In2Al (space group C2/c) by BLYP (remark: doubtful) => electronic density of states near the Fermi level (within about 0.4 eV) 0.406 states/eV per atom
MgScAu2Si2 (space group Amm2, #38) by hybrid DFT (HSE06) => electronic density of states near the Fermi level (within about 0.4 eV) 0.251 states/eV per atom
ordered TaW0.5Mo0.5S4 (space group Imm2, #44), As_S (site 4 of 4), 1 out of 16 by HSE06+D3(BJ) => electronic density of states near the Fermi level (within about 0.4 eV) 0.383 states/eV per atom
CaInN (space group P4/nmm) by hybrid DFT (HSE06) => electronic density of states near the Fermi level (within about 0.4 eV) 0.126 states/eV per atom
rock-salt lanthanum monotelluride (space group Fm-3m, #225) by WC => electronic density of states near the Fermi level (within about 0.4 eV) 0.715 states/eV per atom
TaW7 (space group P4/mmm) by DFT (r2SCAN) => electronic density of states near the Fermi level (within about 0.4 eV) 0.363 states/eV per atom
VRh6Al (space group P4/mmm, #123), neutral Al_V, supercell size: 32 atoms by rMS-RPBEl => electronic density of states near the Fermi level (within about 0.4 eV) 0.809 states/eV per atom
CaCo6As4 (space group P-6m2, #187) by rev-vdW-DF2 => electronic density of states near the Fermi level (within about 0.4 eV) 0.712 states/eV per atom
V2Co3NiSi6 (space group R3m, #160) by DFT (r2SCAN) => electronic density of states near the Fermi level (within about 0.4 eV) 0.390 states/eV per atom
Cu3Au-type TiPt3, Au_Ti, doped with 25% gold by SCAN => electronic density of states near the Fermi level (within about 0.4 eV) 0.547 states/eV per atom
MnPt7 (space group I4/mmm, #139), neutral v_Pt (site 1 of 3), supercell size: 32 atoms by hybrid DFT (HSE06) => electronic density of states near the Fermi level (within about 0.4 eV) 0.714 states/eV per atom, near-EF spin polarization -5.93 %, largest on-site spin moment 4.470 Bohr magnetons
Hf3GaC2 (space group P6_3/mmc, #194), neutral Ga_Hf (6-fold site), supercell size: 36 atoms by DFT (r2SCAN) => electronic density of states near the Fermi level (within about 0.4 eV) 0.231 states/eV per atom